{"compound": "adsorbate-free AlN(11-20)", "system": "reaction SiH4(g) → SiH3* + H* (dissociative adsorption; SiH3 goes to the N atom and H to the Al atom) at two bonded surface atoms (bare Al and bare N), 1.07 nm² slab cell", "method": "ωB97M-V//r²SCAN+rVV10", "remark": "not checked against measurements", "precursor-state adsorption energy before reaction (negative = bound) [eV]": -0.77, "reaction energy ΔE, separated reactants → product [eV]": -1.78}
{"compound": "NO on Se's site in free-standing monolayer 2H-MoSe2", "method": "r²SCAN+rVV10", "remark": "the same atoms are lower as another defect; such values missed their lab check", "(0/1+) donor level above the valence band [eV]": -0.01, "(0/1+) donor level below the conduction band [eV]": 1.58, "Fermi-level position of the +1/0 charge-state transition, with the vacuum level as zero [eV]": -5.59, "(1-/0) acceptor level above the valence band [eV]": 0.90, "(1-/0) acceptor level below the conduction band [eV]": 0.67, "Fermi-level position of the 0/-1 charge-state transition, with the vacuum level as zero [eV]": -4.68}
{"compound": "monoclinic O2Zr", "system": "Sc substituting for Zr, charge state -1", "method": "r2SCAN", "mean Bader charge on 2 O atoms at 2.1 Å from the defect centre [e]": -1.29, "q_Bader(O) at 2.2 Å from the defect centre (mean of 2 atoms, lower-valued of 2 distinct sets there) [e]": -1.36, "Bader charge on a single O atom at 2.2 Å from the defect centre, the higher of 2 distinct values there [e]": -1.29, "mean Bader charge on 2 O atoms at 2.3 Å from the defect centre [e]": -1.35, "Bader charge of one Zr atom 3.3 Å from the defect center [e]": 2.65, "mean Bader charge on 4 Zr atoms at 3.4 Å from the defect centre [e]": 2.65}
{"compound": "amorphous indium gallium zinc oxide with an atomic ratio of In:Ga:Zn = 10:1:1", "system": "In atom (bonded to 5 O; 3.61 Å from the defect) at an O vacancy holding one H (charge +1; as H on metal; the missing O was bonded to 3 In; nearest metals In at 1.8 Å, In at 2.2 Å, In at 2.3 Å, In at 3.2 Å and In at 3.6 Å)", "method": "r2SCAN", "remark": "such values missed their lab check, which had only other elements; a learned potential made the glass", "C_Q (e²qQ/h) of ¹¹⁵In [MHz]": -244, "asymmetry parameter of the nuclear quadrupole interaction": 0.71}